Relaxed structures from a DFT study of W on Te's site in free-standing monolayer 2H-MoTe2

They can include metastable forms and reference structures, such as a clean host or a free molecule. Learned potentials proposed many of the starting structures, and made any amorphous part.

A slab (Mo36Te71W), relaxed in rev-vdW-DF2:
108
Lattice="21.2289 0 0 -10.6145 18.3848 0 0 0 20" pbc="T T F"
Te 8.672 17.212 8.043
Te 1.815 5.315 8.059
Te 3.613 2.039 8.193
Te 3.561 8.26 8.239
Te 7.007 14.233 8.242
Te -8.814 17.327 8.215
Te 0.122 1.975 8.33
Te 14.184 2.039 8.318
Te 17.773 2.012 8.309
Te 7.085 2.069 8.329
Te 10.635 2.05 8.34
Te -1.707 5.048 8.305
Te 5.337 5.137 8.269
Te 8.887 5.103 8.31
Te 12.433 5.091 8.337
Te -3.521 8.145 8.321
Te 10.656 8.15 8.319
Te 14.191 8.139 8.337
Te -0.014 8.219 8.288
Te 7.104 8.178 8.284
Te -5.307 11.217 8.341
Te 5.287 11.245 8.272
Te 8.854 11.211 8.284
Te 12.407 11.207 8.313
Te -1.797 11.254 8.316
Te 1.737 11.274 8.279
Te -7.102 14.289 8.329
Te -3.574 14.312 8.337
Te -0.044 14.322 8.32
Te 3.485 14.302 8.277
Te 10.6 14.265 8.268
Te 5.249 17.346 8.284
Te -5.314 17.371 8.307
Te -1.794 17.385 8.333
Te 1.736 17.374 8.315
Te 15.989 5.068 8.354
Mo 1.944 3.359 9.888
Mo 10.397 18.095 9.89
Mo 0.089 6.132 10.046
Mo 3.548 6.213 10.027
Mo 8.776 15.274 10.027
Mo 7.11 18.289 10.042
Mo 3.533 0.03 10.092
Mo 7.037 0.019 10.136
Mo 10.598 0.006 10.142
Mo -1.624 2.985 10.125
Mo 15.989 2.993 10.127
Mo 5.265 3.104 10.087
Mo 8.857 3.08 10.138
Mo 12.425 3.053 10.147
Mo -3.443 6.102 10.129
Mo 7.104 6.14 10.095
Mo 10.647 6.113 10.135
Mo -5.279 9.165 10.148
Mo -1.778 9.208 10.121
Mo 1.785 9.231 10.077
Mo 5.319 9.213 10.082
Mo 8.867 9.183 10.103
Mo 12.414 9.175 10.135
Mo 7.063 12.232 10.083
Mo 10.616 12.233 10.096
Mo 14.145 12.247 10.139
Mo -3.554 12.266 10.143
Mo -0.021 12.27 10.118
Mo 3.516 12.267 10.091
Mo -1.806 15.343 10.14
Mo 1.745 15.327 10.118
Mo 5.273 15.285 10.076
Mo 12.32 15.343 10.089
Mo -5.351 15.352 10.137
Mo 3.516 18.382 10.12
Mo 14.201 6.102 10.151
W 0.585 1.694 11.09
Te 17.84 1.943 11.9
Te 3.421 2.098 11.893
Te 7.033 2.087 11.919
Te 10.626 2.05 11.948
Te -1.613 5.023 11.908
Te 8.852 5.122 11.938
Te 16.012 5.053 11.929
Te 1.818 5.167 11.878
Te 5.289 5.164 11.868
Te 0.029 8.169 11.875
Te 3.549 8.206 11.886
Te 7.082 8.183 11.902
Te 10.629 8.165 11.932
Te -5.311 11.224 11.95
Te -1.773 11.241 11.941
Te 1.762 11.246 11.912
Te 5.295 11.24 11.899
Te 8.838 11.227 11.904
Te 12.373 11.227 11.937
Te -7.143 14.324 11.921
Te -3.58 14.318 11.947
Te -0.023 14.31 11.932
Te 3.521 14.295 11.912
Te 7.048 14.271 11.883
Te 10.552 14.292 11.871
Te 5.314 17.335 11.875
Te 8.802 17.287 11.89
Te -5.356 17.397 11.944
Te -1.802 17.388 11.949
Te 1.76 17.36 11.94
Te -8.954 17.464 11.871
Te 14.206 2.019 11.95
Te 12.421 5.094 11.955
Te -3.493 8.136 11.951
Te 14.182 8.147 11.957

A slab (Mo81Te161W), relaxed in r2SCAN+rVV10:
243
Lattice="31.8562 0 0 -15.9281 27.5883 0 0 0 20" pbc="T T F"
Te 13.978 26.403 8.04
Te 1.823 5.334 8.051
Te 3.612 2.043 8.187
Te 3.582 8.29 8.242
Te 12.307 23.406 8.244
Te -14.128 26.522 8.202
Te 0.12 1.976 8.316
Te 24.809 2.032 8.33
Te 28.398 2.009 8.305
Te 7.078 2.075 8.337
Te -1.703 5.054 8.301
Te 8.88 5.117 8.317
Te 5.342 5.151 8.265
Te -3.514 8.15 8.331
Te 0.003 8.238 8.283
Te 7.115 8.208 8.293
Te 10.651 8.178 8.329
Te 12.414 11.234 8.336
Te -1.776 11.264 8.325
Te 1.769 11.302 8.29
Te 5.327 11.296 8.294
Te 8.871 11.256 8.314
Te -0.017 14.336 8.332
Te 3.53 14.342 8.313
Te 7.08 14.324 8.312
Te 10.628 14.3 8.322
Te 14.177 14.287 8.336
Te 12.386 17.345 8.315
Te 15.941 17.343 8.329
Te 1.744 17.393 8.336
Te 5.287 17.382 8.322
Te 8.832 17.359 8.312
Te 3.505 20.445 8.335
Te 7.041 20.424 8.313
Te 10.577 20.391 8.294
Te 14.147 20.391 8.293
Te 17.705 20.41 8.319
Te -12.421 23.495 8.337
Te 5.271 23.498 8.332
Te 8.791 23.468 8.289
Te 15.906 23.457 8.265
Te 10.557 26.529 8.28
Te -10.626 26.574 8.309
Te 7.051 26.558 8.324
Te 14.163 2.048 8.369
Te 17.709 2.045 8.37
Te 21.259 2.042 8.365
Te 10.621 2.053 8.354
Te 12.412 5.109 8.354
Te 15.954 5.104 8.368
Te 19.501 5.1 8.372
Te 23.053 5.092 8.366
Te 26.615 5.069 8.361
Te 24.814 8.143 8.366
Te 14.19 8.167 8.353
Te 17.732 8.16 8.369
Te 21.275 8.153 8.376
Te -5.297 11.221 8.366
Te 15.958 11.224 8.355
Te 19.498 11.219 8.369
Te 23.032 11.216 8.373
Te -7.076 14.295 8.371
Te -3.552 14.315 8.355
Te 17.721 14.284 8.354
Te 21.254 14.286 8.369
Te -8.852 17.366 8.369
Te -5.326 17.378 8.369
Te -1.795 17.39 8.355
Te 19.479 17.353 8.354
Te -10.628 20.434 8.354
Te -7.102 20.447 8.372
Te -3.569 20.453 8.369
Te -0.032 20.453 8.355
Te -8.88 23.514 8.364
Te -5.34 23.519 8.371
Te -1.8 23.517 8.369
Te 1.739 23.512 8.354
Te -7.101 26.586 8.361
Te -3.559 26.58 8.372
Te -0.015 26.576 8.368
Te 3.523 26.57 8.354
Mo 1.938 3.368 9.859
Mo 15.716 27.297 9.861
Mo 0.097 6.149 10.021
Mo 3.56 6.231 10.004
Mo 14.081 24.459 10.004
Mo 12.415 27.483 10.019
Mo 3.526 0.026 10.071
Mo 7.027 0.025 10.131
Mo -1.619 2.981 10.101
Mo 23.057 3.044 10.15
Mo 26.622 2.992 10.115
Mo 5.253 3.117 10.07
Mo 8.845 3.092 10.133
Mo -3.438 6.099 10.116
Mo 10.629 6.14 10.13
Mo 7.1 6.16 10.083
Mo -1.758 9.213 10.109
Mo 1.801 9.249 10.062
Mo 5.337 9.246 10.075
Mo 8.87 9.212 10.106
Mo 12.41 9.195 10.134
Mo -3.527 12.266 10.144
Mo 0.004 12.282 10.113
Mo 3.545 12.294 10.096
Mo 7.093 12.284 10.103
Mo 10.634 12.262 10.119
Mo 14.177 12.252 10.137
Mo -1.78 15.342 10.143
Mo 1.763 15.346 10.123
Mo 5.306 15.339 10.112
Mo 8.85 15.326 10.112
Mo 12.396 15.314 10.119
Mo 15.94 15.311 10.134
Mo -0.019 18.406 10.144
Mo 3.522 18.401 10.127
Mo 7.065 18.387 10.112
Mo 10.605 18.369 10.103
Mo 14.155 18.368 10.106
Mo 17.695 18.381 10.13
Mo 8.821 21.435 10.096
Mo 12.357 21.407 10.075
Mo 15.911 21.431 10.084
Mo 1.747 21.465 10.144
Mo 5.287 21.452 10.122
Mo 19.443 21.455 10.133
Mo 3.52 24.523 10.142
Mo 7.06 24.507 10.112
Mo 10.582 24.469 10.061
Mo 17.62 24.55 10.071
Mo -10.671 24.562 10.132
Mo 5.309 27.574 10.143
Mo 8.836 27.569 10.108
Mo 10.592 0.022 10.158
Mo 14.145 0.009 10.165
Mo 17.693 0 10.16
Mo 12.386 3.072 10.155
Mo 15.937 3.065 10.164
Mo 19.489 3.058 10.163
Mo 14.177 6.13 10.154
Mo 17.727 6.121 10.165
Mo 21.28 6.108 10.167
Mo 24.836 6.096 10.156
Mo -5.267 9.163 10.151
Mo 15.954 9.186 10.154
Mo 19.499 9.179 10.166
Mo 23.049 9.171 10.167
Mo -7.062 12.247 10.163
Mo 17.72 12.246 10.154
Mo 21.261 12.243 10.166
Mo -8.844 15.321 10.164
Mo -5.312 15.33 10.16
Mo 19.478 15.314 10.154
Mo -7.094 18.401 10.165
Mo -3.559 18.406 10.159
Mo 21.229 18.394 10.155
Mo -8.883 21.471 10.158
Mo -5.338 21.476 10.166
Mo -1.795 21.472 10.159
Mo -7.116 24.546 10.159
Mo -3.57 24.538 10.165
Mo -0.022 24.531 10.159
W 0.589 1.697 11.039
Te 1.826 5.181 11.831
Te 5.284 5.177 11.837
Te 0.047 8.176 11.844
Te 15.853 23.494 11.84
Te 10.633 26.522 11.845
Te 14.112 26.479 11.84
Te -14.278 26.678 11.841
Te 28.477 1.934 11.863
Te 21.274 2.027 11.941
Te 24.847 2.004 11.925
Te 3.401 2.1 11.855
Te 7.013 2.099 11.892
Te 10.596 2.069 11.945
Te -1.597 5.022 11.869
Te 26.654 5.045 11.908
Te 8.836 5.14 11.914
Te 12.389 5.122 11.94
Te -3.471 8.131 11.925
Te 3.563 8.222 11.853
Te 7.084 8.202 11.881
Te 10.624 8.188 11.917
Te 14.171 8.176 11.942
Te -5.277 11.215 11.942
Te -1.745 11.239 11.92
Te 12.397 11.241 11.924
Te 15.941 11.233 11.943
Te 1.785 11.258 11.889
Te 5.318 11.267 11.888
Te 8.855 11.251 11.904
Te -3.534 14.305 11.944
Te 0.003 14.313 11.92
Te 3.539 14.318 11.907
Te 7.079 14.315 11.906
Te 10.62 14.305 11.911
Te 14.162 14.299 11.924
Te 17.703 14.295 11.942
Te -1.78 17.379 11.944
Te 1.76 17.379 11.927
Te 5.3 17.374 11.913
Te 8.84 17.365 11.906
Te 12.382 17.361 11.904
Te 15.919 17.362 11.918
Te 19.456 17.367 11.94
Te -10.654 20.447 11.946
Te -0.017 20.444 11.944
Te 3.526 20.437 11.927
Te 7.065 20.427 11.907
Te 10.597 20.414 11.889
Te 14.136 20.42 11.882
Te 17.664 20.436 11.914
Te -12.474 23.538 11.894
Te -8.908 23.531 11.938
Te 1.756 23.504 11.943
Te 5.301 23.493 11.919
Te 8.837 23.477 11.889
Te 12.355 23.457 11.851
Te 7.088 26.543 11.919
Te -10.685 26.609 11.92
Te -7.13 26.603 11.94
Te 3.541 26.56 11.944
Te 17.711 2.041 11.956
Te 14.154 2.054 11.956
Te 15.943 5.109 11.955
Te 19.501 5.096 11.96
Te 23.067 5.079 11.952
Te 24.833 8.137 11.953
Te 17.721 8.165 11.956
Te 21.276 8.152 11.96
Te 19.488 11.225 11.957
Te 23.035 11.218 11.96
Te -7.071 14.295 11.956
Te 21.245 14.293 11.955
Te -8.861 17.371 11.955
Te -5.321 17.376 11.956
Te -3.563 20.45 11.955
Te -7.11 20.451 11.955
Te -5.348 23.524 11.957
Te -1.794 23.514 11.955
Te -3.566 26.585 11.955
Te -0.01 26.573 11.955

A slab (Mo36Te71W, charge -1, net moment 1 μB), relaxed in rev-vdW-DF2:
108
Lattice="21.2289 0 0 -10.6145 18.3848 0 0 0 20" pbc="T T F"
Te 1.81 5.308 8.054
Te 8.691 17.226 8.052
Te 3.585 2.033 8.215
Te 3.555 8.254 8.243
Te 7.013 14.243 8.243
Te -8.814 17.326 8.214
Te 0.121 1.972 8.262
Te 10.632 2.047 8.335
Te 14.186 2.038 8.316
Te 17.778 2.014 8.297
Te 7.073 2.062 8.329
Te -1.701 5.047 8.296
Te 5.327 5.129 8.263
Te 8.879 5.1 8.31
Te 12.431 5.089 8.334
Te 15.992 5.066 8.346
Te -3.518 8.144 8.317
Te 10.651 8.15 8.314
Te 14.191 8.139 8.334
Te -0.012 8.221 8.279
Te 7.097 8.176 8.283
Te -5.303 11.218 8.335
Te 5.287 11.247 8.269
Te 8.851 11.214 8.283
Te 12.406 11.21 8.31
Te -1.793 11.256 8.314
Te 1.739 11.276 8.276
Te -7.095 14.292 8.329
Te -3.569 14.313 8.334
Te -0.041 14.323 8.316
Te 3.487 14.304 8.276
Te 10.605 14.271 8.263
Te 5.257 17.349 8.278
Te -5.321 17.371 8.309
Te -1.797 17.383 8.333
Te 1.738 17.373 8.313
Mo 1.899 3.352 9.898
Mo 10.429 18.126 9.896
Mo 0.089 6.145 10.039
Mo 3.545 6.203 10.025
Mo 8.784 15.278 10.025
Mo 7.107 18.298 10.038
Mo 3.521 0.01 10.106
Mo 7.035 0.013 10.136
Mo 10.599 0.005 10.139
Mo -1.603 2.971 10.102
Mo 12.421 3.05 10.142
Mo 15.994 2.996 10.12
Mo 5.258 3.105 10.082
Mo 8.854 3.074 10.133
Mo -3.443 6.1 10.12
Mo 7.093 6.136 10.091
Mo 10.644 6.114 10.13
Mo 14.203 6.099 10.145
Mo -5.277 9.167 10.142
Mo -1.774 9.21 10.115
Mo 1.778 9.236 10.073
Mo 5.316 9.217 10.08
Mo 8.864 9.181 10.099
Mo 12.41 9.174 10.13
Mo 7.06 12.236 10.08
Mo 10.615 12.238 10.091
Mo 14.149 12.244 10.133
Mo -3.55 12.268 10.139
Mo -0.017 12.274 10.115
Mo 3.517 12.269 10.089
Mo -5.339 15.349 10.136
Mo -1.8 15.339 10.139
Mo 1.746 15.326 10.115
Mo 5.273 15.291 10.073
Mo 12.324 15.342 10.082
Mo 3.521 18.38 10.115
W 0.592 1.699 11.153
Te 10.623 2.049 11.944
Te 14.21 2.02 11.941
Te 17.855 1.95 11.888
Te 3.412 2.093 11.904
Te 7.022 2.084 11.913
Te -1.607 5.012 11.89
Te 8.845 5.119 11.928
Te 12.42 5.093 11.947
Te 16.016 5.052 11.922
Te 1.806 5.165 11.879
Te 5.28 5.156 11.872
Te -3.49 8.133 11.941
Te 14.183 8.147 11.947
Te 0.027 8.17 11.873
Te 3.544 8.201 11.877
Te 7.077 8.18 11.896
Te 10.626 8.164 11.927
Te -5.309 11.225 11.944
Te -1.771 11.241 11.935
Te 1.763 11.248 11.909
Te 5.294 11.243 11.896
Te 8.838 11.23 11.897
Te 12.372 11.229 11.928
Te -7.139 14.325 11.914
Te -3.573 14.316 11.946
Te -0.019 14.31 11.931
Te 3.524 14.297 11.909
Te 7.053 14.28 11.877
Te 10.558 14.298 11.872
Te 5.321 17.341 11.872
Te 8.814 17.303 11.88
Te -8.952 17.447 11.902
Te -5.357 17.392 11.948
Te -1.801 17.386 11.946
Te 1.763 17.361 11.934

A slab (Mo81Te161W, charge -1, net moment 1 μB), relaxed in r2SCAN+rVV10:
243
Lattice="31.8562 0 0 -15.9281 27.5883 0 0 0 20" pbc="T T F"
Te 1.819 5.321 8.049
Te 13.988 26.413 8.039
Te 0.118 1.977 8.247
Te 3.598 2.037 8.192
Te 3.574 8.282 8.24
Te 12.31 23.417 8.242
Te -14.133 26.537 8.208
Te 24.811 2.031 8.322
Te 28.4 2.007 8.285
Te 7.076 2.063 8.331
Te -1.701 5.055 8.28
Te 5.332 5.142 8.26
Te 8.873 5.112 8.316
Te 26.618 5.068 8.349
Te -3.512 8.15 8.324
Te 0.003 8.237 8.273
Te 7.107 8.203 8.292
Te 10.645 8.176 8.33
Te 12.411 11.234 8.338
Te -1.775 11.266 8.322
Te 1.768 11.302 8.288
Te 5.323 11.294 8.293
Te 8.866 11.254 8.315
Te -0.017 14.338 8.334
Te 3.529 14.342 8.315
Te 7.077 14.325 8.313
Te 10.625 14.302 8.323
Te 14.175 14.29 8.338
Te 12.384 17.35 8.315
Te 15.94 17.349 8.329
Te 1.744 17.394 8.339
Te 5.285 17.383 8.324
Te 8.83 17.361 8.312
Te 3.505 20.444 8.339
Te 7.039 20.424 8.314
Te 10.577 20.396 8.292
Te 14.147 20.399 8.29
Te 17.706 20.418 8.317
Te -12.412 23.502 8.329
Te 5.27 23.497 8.332
Te 8.79 23.469 8.285
Te 15.909 23.469 8.259
Te 10.559 26.53 8.27
Te -10.629 26.575 8.312
Te 7.05 26.556 8.321
Te 10.62 2.047 8.354
Te 14.163 2.044 8.372
Te 17.709 2.043 8.373
Te 21.259 2.039 8.363
Te 12.409 5.105 8.356
Te 15.952 5.102 8.372
Te 19.5 5.099 8.374
Te 23.054 5.091 8.363
Te 24.816 8.143 8.363
Te 14.186 8.165 8.357
Te 17.73 8.16 8.372
Te 21.275 8.153 8.377
Te -5.295 11.223 8.364
Te 15.956 11.225 8.358
Te 19.497 11.22 8.372
Te 23.032 11.217 8.374
Te -7.074 14.296 8.373
Te -3.55 14.317 8.357
Te 17.72 14.287 8.356
Te 21.255 14.289 8.372
Te -8.848 17.368 8.372
Te -5.323 17.379 8.373
Te -1.793 17.39 8.359
Te 19.48 17.358 8.355
Te -10.623 20.437 8.354
Te -7.096 20.447 8.375
Te -3.565 20.451 8.375
Te -0.03 20.452 8.361
Te -8.872 23.515 8.363
Te -5.333 23.515 8.375
Te -1.796 23.514 8.374
Te 1.74 23.509 8.359
Te -7.098 26.58 8.361
Te -3.556 26.575 8.376
Te -0.014 26.573 8.373
Te 3.523 26.568 8.355
Mo 1.912 3.344 9.862
Mo 15.722 27.334 9.865
Mo 0.088 6.152 10.011
Mo 3.553 6.225 10
Mo 14.083 24.467 10
Mo 12.408 27.487 10.008
Mo 3.523 0.027 10.081
Mo 7.036 0.017 10.13
Mo -1.603 2.976 10.066
Mo 23.057 3.042 10.144
Mo 26.626 2.992 10.102
Mo 5.256 3.108 10.06
Mo 8.843 3.085 10.128
Mo -3.436 6.096 10.103
Mo 10.625 6.137 10.129
Mo 24.839 6.095 10.149
Mo 7.091 6.155 10.078
Mo -5.265 9.164 10.146
Mo -1.757 9.214 10.102
Mo 5.33 9.245 10.073
Mo 8.864 9.21 10.105
Mo 12.406 9.194 10.135
Mo 1.795 9.251 10.058
Mo -3.526 12.268 10.143
Mo 0.004 12.284 10.111
Mo 3.542 12.295 10.096
Mo 7.089 12.284 10.103
Mo 10.629 12.263 10.119
Mo 14.174 12.253 10.138
Mo -1.778 15.342 10.146
Mo 1.762 15.347 10.125
Mo 5.304 15.34 10.114
Mo 8.847 15.328 10.112
Mo 12.393 15.317 10.119
Mo 15.938 15.315 10.135
Mo -0.017 18.405 10.149
Mo 3.522 18.401 10.13
Mo 7.064 18.388 10.113
Mo 10.602 18.373 10.102
Mo 14.154 18.374 10.104
Mo 17.695 18.387 10.128
Mo 8.819 21.437 10.094
Mo 12.355 21.413 10.072
Mo 15.91 21.44 10.078
Mo 1.749 21.464 10.149
Mo 5.286 21.452 10.124
Mo 19.447 21.46 10.127
Mo 3.52 24.521 10.145
Mo 7.059 24.506 10.11
Mo 10.578 24.473 10.056
Mo -10.66 24.558 10.13
Mo 17.63 24.551 10.06
Mo 5.308 27.572 10.142
Mo 8.836 27.567 10.1
Mo 10.596 0.016 10.159
Mo 14.147 0.006 10.168
Mo 17.694 -0.003 10.163
Mo 12.386 3.068 10.156
Mo 15.937 3.062 10.167
Mo 19.49 3.056 10.163
Mo 14.174 6.128 10.156
Mo 17.725 6.119 10.167
Mo 21.281 6.108 10.166
Mo 15.951 9.186 10.157
Mo 19.499 9.179 10.168
Mo 23.049 9.17 10.166
Mo -7.06 12.248 10.164
Mo 17.719 12.248 10.156
Mo 21.261 12.245 10.167
Mo -8.842 15.322 10.167
Mo -5.31 15.331 10.163
Mo 19.478 15.317 10.155
Mo -10.624 18.397 10.155
Mo -7.09 18.4 10.168
Mo -3.555 18.405 10.165
Mo -8.876 21.471 10.159
Mo -5.332 21.474 10.17
Mo -1.791 21.469 10.166
Mo -7.108 24.541 10.161
Mo -3.564 24.534 10.17
Mo -0.019 24.529 10.164
W 0.588 1.699 11.104
Te 28.494 1.94 11.842
Te 1.812 5.169 11.822
Te 5.273 5.165 11.835
Te 0.044 8.17 11.838
Te 3.555 8.214 11.847
Te 12.358 23.468 11.844
Te 15.86 23.509 11.836
Te 10.637 26.528 11.838
Te 14.115 26.496 11.832
Te 21.279 2.026 11.938
Te 24.856 2.004 11.914
Te 3.405 2.101 11.866
Te 7.008 2.093 11.889
Te 10.591 2.065 11.943
Te -1.595 5.006 11.851
Te 26.662 5.041 11.897
Te 8.826 5.134 11.908
Te 12.383 5.119 11.939
Te 23.073 5.076 11.946
Te -3.467 8.124 11.915
Te 24.837 8.133 11.947
Te 7.075 8.194 11.877
Te 10.616 8.184 11.916
Te 14.166 8.175 11.943
Te -5.274 11.212 11.939
Te -1.743 11.236 11.916
Te 8.849 11.248 11.903
Te 12.392 11.241 11.924
Te 15.939 11.235 11.944
Te 1.783 11.255 11.888
Te 5.313 11.263 11.887
Te -3.532 14.303 11.946
Te 0.004 14.311 11.921
Te 3.539 14.317 11.908
Te 7.077 14.314 11.906
Te 10.617 14.306 11.91
Te 14.159 14.303 11.924
Te 17.701 14.3 11.942
Te -1.778 17.377 11.948
Te 1.762 17.377 11.931
Te 5.301 17.374 11.914
Te 8.84 17.367 11.906
Te 12.381 17.368 11.901
Te 15.918 17.37 11.915
Te 19.455 17.373 11.938
Te -0.014 20.443 11.949
Te 3.528 20.437 11.93
Te 7.067 20.429 11.906
Te 10.599 20.42 11.886
Te 14.138 20.431 11.877
Te 17.664 20.447 11.906
Te -10.654 20.453 11.943
Te -12.471 23.545 11.889
Te -8.904 23.531 11.939
Te 1.759 23.503 11.947
Te 5.304 23.493 11.92
Te 8.839 23.48 11.887
Te 7.093 26.544 11.914
Te -10.683 26.607 11.918
Te -7.128 26.599 11.942
Te 3.544 26.56 11.945
Te -14.279 26.671 11.853
Te 17.713 2.04 11.957
Te 14.153 2.052 11.957
Te 15.941 5.108 11.956
Te 19.503 5.095 11.959
Te 17.72 8.165 11.957
Te 21.278 8.151 11.958
Te 19.487 11.227 11.957
Te 23.037 11.217 11.959
Te -7.069 14.294 11.957
Te 21.245 14.296 11.956
Te -8.86 17.373 11.957
Te -5.319 17.375 11.959
Te -3.56 20.448 11.961
Te -7.108 20.451 11.958
Te -5.344 23.521 11.961
Te -1.79 23.512 11.961
Te -3.566 26.583 11.958
Te -0.008 26.571 11.959

A slab (Mo36Te71W, charge -2, net moment 2 μB), relaxed in rev-vdW-DF2:
108
Lattice="21.2289 0 0 -10.6145 18.3848 0 0 0 20" pbc="T T F"
Te 1.805 5.323 8.045
Te 8.675 17.224 8.044
Te 3.578 2.03 8.23
Te 3.552 8.265 8.241
Te 7.002 14.241 8.241
Te -8.815 17.336 8.231
Te 0.119 1.974 8.263
Te 7.079 2.05 8.324
Te 10.629 2.045 8.346
Te 14.181 2.037 8.318
Te 17.774 2.019 8.304
Te -1.707 5.047 8.304
Te 5.311 5.118 8.288
Te 8.871 5.098 8.316
Te 12.425 5.092 8.34
Te -3.519 8.149 8.318
Te 14.187 8.143 8.34
Te -0.014 8.224 8.289
Te 7.091 8.176 8.288
Te 10.645 8.153 8.323
Te -5.302 11.221 8.346
Te 5.284 11.248 8.28
Te 8.849 11.22 8.288
Te 12.404 11.218 8.317
Te -1.79 11.257 8.317
Te 1.739 11.279 8.28
Te -7.081 14.294 8.325
Te -3.558 14.309 8.339
Te -0.035 14.32 8.322
Te 3.485 14.304 8.28
Te 10.606 14.29 8.288
Te 5.254 17.349 8.289
Te -5.301 17.36 8.309
Te -1.787 17.376 8.339
Te 1.74 17.37 8.317
Te 15.987 5.069 8.352
Mo 1.88 3.377 9.896
Mo 10.397 18.132 9.896
Mo 0.09 6.143 10.04
Mo 3.517 6.228 10.028
Mo 8.748 15.289 10.028
Mo 7.109 18.299 10.04
Mo 7.053 0.007 10.141
Mo -1.602 2.967 10.111
Mo 15.979 2.997 10.124
Mo 5.277 3.069 10.088
Mo 8.845 3.068 10.138
Mo 12.422 3.051 10.146
Mo -3.452 6.112 10.124
Mo 7.091 6.141 10.095
Mo 10.637 6.114 10.135
Mo 14.197 6.103 10.148
Mo -5.277 9.166 10.146
Mo -1.78 9.216 10.12
Mo 1.783 9.245 10.078
Mo 5.311 9.215 10.085
Mo 8.856 9.187 10.105
Mo 12.407 9.18 10.135
Mo 7.058 12.242 10.086
Mo 10.611 12.238 10.095
Mo -3.54 12.266 10.144
Mo -0.014 12.272 10.121
Mo 3.511 12.272 10.095
Mo 14.149 12.255 10.138
Mo -5.325 15.338 10.141
Mo -1.789 15.332 10.145
Mo 1.748 15.325 10.121
Mo 5.269 15.282 10.078
Mo 12.364 15.344 10.088
Mo -7.054 18.372 10.107
Mo -0.009 18.381 10.145
Mo 3.512 18.383 10.12
W 0.588 1.702 11.143
Te 10.621 2.047 11.943
Te 14.206 2.02 11.947
Te 17.85 1.956 11.889
Te 3.4 2.088 11.889
Te 7.028 2.07 11.928
Te -1.614 5.012 11.889
Te 5.265 5.146 11.855
Te 8.837 5.117 11.931
Te 16.013 5.054 11.922
Te 1.799 5.172 11.889
Te -3.492 8.137 11.947
Te 0.025 8.169 11.869
Te 3.539 8.208 11.889
Te 7.071 8.179 11.902
Te 10.62 8.168 11.928
Te -5.308 11.227 11.943
Te -1.767 11.241 11.942
Te 1.762 11.249 11.917
Te 5.292 11.244 11.898
Te 8.836 11.236 11.902
Te 12.371 11.237 11.931
Te -7.125 14.328 11.928
Te -0.013 14.307 11.938
Te 3.522 14.298 11.917
Te 7.044 14.28 11.889
Te 10.56 14.317 11.855
Te 5.321 17.343 11.87
Te 8.804 17.305 11.889
Te 1.765 17.359 11.943
Te -8.954 17.462 11.889
Te 12.415 5.095 11.95
Te 14.178 8.15 11.95
Te -3.563 14.311 11.952
Te -5.337 17.381 11.956
Te -1.792 17.379 11.952
